DFT results

MgCu4Bi in F-43m
functional: DFT (LDA)
remark: doubtful
average DOS within approximately ±0.4 eV of the Fermi level: 0.338 states/eV per atom